DFT results

[HSE06@PBE] trigonal InGaAlAs3 [P3m1], (11-20)-oriented surface, 4.1 Å film: electron affinity = 3.4 eV
[r²SCAN+D3(BJ)] monoclinic W3S5Se [Cm], sheet, 2 layers (remark: doubtful): electron affinity = 3.7 eV
[DFT-PBEsol] orthorhombic ordered Sn0.5Ge0.5O2 [Cmmm], (010)-oriented surface, 6.6 Å film: electron affinity = 6.4 eV
[BLYP] K2HgO2 [I4/mmm], (100) surface, 7.8 Å film: electron affinity = 0.8 eV
[DFT-PBE] trigonal ordered Sn0.25Ge0.75 [P3m1], (11-20)-oriented surface, 4.2 Å film, hydrogen-capped: electron affinity = 2.9 eV
[PBE+D3(BJ)] InS [R3m], sheet, 1 layer: electron affinity = 4.6 eV
[DFT-PBE] ullmannite-type PdSbTe, (001)-oriented surface, 6.6 Å film: electron affinity = 4.6 eV
[DFT-PBEsol] tetragonal ordered Ga0.5Al0.5P [P-4m2], (100)-oriented surface, 5.8 Å film: electron affinity = 5.1 eV
[r²SCAN+D3(BJ)] monoclinic SnSSe [C2/m], sheet, 2 layers: electron affinity = 5.3 eV
[HSE06@PBE] rh-In2O3, (0001)-oriented surface, 4.8 Å film: electron affinity = 3.9 eV [measured: In2O3 (Ia-3): electron affinity 4.5 eV]
[HSEsol] hexagonal Mo3TlTe3 [P63/m], (0001)-oriented surface, 9.2 Å film: electron affinity = 4.4 eV
[DFT-PBE] CrO2, (001) film, about 7 Å thick: electron affinity = 6.4 eV
[DFT-PBEsol] rhombohedral TlYS2 [R-3m], (11-20)-oriented surface, 5.9 Å film: electron affinity = 3.4 eV
[BLYP+D3] trigonal ordered Ga0.5Al0.5Sb [P3m1], (11-20)-oriented surface, 11.0 Å film: electron affinity = 3.5 eV
[DFT (r2SCAN)] orthorhombic Ga2AlSb3 [Imm2], (100)-oriented surface, 6.5 Å film: electron affinity = 4.6 eV
[DFT (r2SCAN)] rhombohedral Ca2N [R-3m], (11-20)-oriented surface, 7.1 Å film: electron affinity = 2.1 eV
[DFT-PBE] monoclinic BiSb3Se2Te4 [Cm], (010)-oriented surface, 4.2 Å film: electron affinity = 3.6 eV
[DFT-PBE] tetragonal BiTaO4 [I41/amd], (110)-oriented surface, 10.6 Å film: electron affinity = 4.3 eV
[DFT-PBE] TiO2(B), (100)-oriented surface, 11.8 Å film: electron affinity = 4.7 eV [measured: TiO2 (phase not stated): electron affinity 3.9 eV]
[DFT-PBE] orthorhombic InCl [Cmcm], (001)-oriented surface, 9.0 Å film: electron affinity = 3.3 eV
[HSE06@PBE] orthorhombic CsI3 [Pnma], (001)-oriented surface, 5.0 Å film: electron affinity = 3.7 eV
[DFT (LDA)] orthorhombic ordered Ge0.25Si0.75 [Pmma], (110)-oriented surface, 4.1 Å film, hydrogen-capped: electron affinity = 3.2 eV
[PBE+D3(BJ)] rhombohedral Bi2Se3, sheet, 1 layer: electron affinity = 5.0 eV
[DFT (LDA)] monoclinic NaSbO2 [C2/c], (001)-oriented surface, 8.7 Å film: electron affinity = 3.2 eV
[DFT-PBEsol] rhombohedral InCu3O2 [R-3m], (0001)-oriented surface, 13.1 Å film: electron affinity = 4.0 eV
[DFT-PBEsol] ZrSe2, sheet: electron affinity = 5.2 eV
[vdW-DF-cx] monoclinic ordered In0.75Ga0.25Sb [Cm], (010)-oriented surface, 4.6 Å film: electron affinity = 3.7 eV
[rSCAN] tetragonal BSbO4 [I-4], (100)-oriented surface, 12.0 Å film: electron affinity = 3.9 eV
[HSE06@PBE] 1T-HfS2 [P-3m1], sheet, 3 layers: electron affinity = 4.9 eV
[DFT (LDA)] monoclinic Sc2AlN3 [C2/m], (100)-oriented surface, 9.2 Å film: electron affinity = 3.7 eV
[PBE0@PBE] monoclinic AlCl3 [C2/m], sheet, 4 layers: electron affinity = 1.6 eV
[r²SCAN+D3(BJ)] Mo4Se5S3 [Cm], sheet, 2 layers (remark: doubtful): electron affinity = 4.0 eV